Calculated properties

Li4Mg2AlSi (P3m1)
functional: r2SCAN
formation energy: -0.2 eV per atom